RPBE run on F diffusion along the Σ5 (310)[001] symmetric tilt grain boundary in bcc W (remark: the same calculation in r2SCAN missed its lab check) finished: diffusion barrier of interstitial F along [001] = 0.56 eV, diffusion barrier of interstitial F along [1-30] = 1.32 eV